First-principles data

At the HSE06 hybrid DFT level, Mn in an interstitial position (Mn$_\text{i}$) in zincblende SiGe (ordered-alloy cell, N↑ − N↓ equivalent to 5 μB with defect charge +2 and 4 μB with defect charge +1) (remark: the carrier changes its orbital on the way; such barriers missed their lab check, and real ones can be far lower) shows a nonradiative electron capture barrier in the Marcus approximation, charge state +2 before capture of 1.10 eV, a classical h⁺ capture barrier (CCD curve crossing, q$_{initial}$ = +1) of 0.19 eV and a Marcus activation energy for hole capture by the defect in charge state +1 of 0.21 eV.

At the HISS level, an Ir dopant on an In site (IrIn) in indium phosphide InP (total magnetization (μB): 0 for q = +2, 1 for q = +1) (remark: such barriers missed their lab check, and real ones can be far lower) shows a nonradiative electron capture barrier in the Marcus approximation, charge state +2 before capture of 1.58 eV, a classical h⁺ capture barrier (CCD curve crossing, q$_{initial}$ = +1) of 0.03 eV and a Marcus activation energy for hole capture by the defect in charge state +1 of 0.02 eV.

According to HSE06 hybrid DFT, an Ir dopant on a Si site (IrSi) in 4H-SiC (at a hexagonal (h) Si lattice site, total spin moment 1 μB in the 0 charge state and 2 μB in the -1 charge state) (remark: such barriers missed their lab check, and real ones can be far lower) has a nonradiative electron capture barrier in the Marcus approximation, charge state 0 before capture of 0.25 eV.

According to HISS, an Ir dopant on a Si site (IrSi) in beta-Si$_3$N$_4$ (total magnetization (μB): 2 for q = -1, 1 for q = -2) (remark: the spin is unsure; the carrier changes its orbital on the way; such barriers missed their lab check, and real ones can be far lower) has a nonradiative electron capture barrier in the Marcus approximation, charge state -1 before capture of 0.45 eV.